DFT results

formula; symmetry; theory; result
ReO3-type ZrCaF6; -; r2SCAN+rVV10; computed band-gap energy 7.72 eV
ZrNb2O6F2; Cm; r2SCAN, of the electrons alone, at long wavelengths; "birefringence 0.479; optical refractive index 2.138"
K2Hf2CBi2; I4/mmm; DFT (LDA); mean atomic volume 25.7 Å3/atom
AcBN2; Cmc2_1; hybrid DFT (HSE06); computed band-gap energy 3.03 eV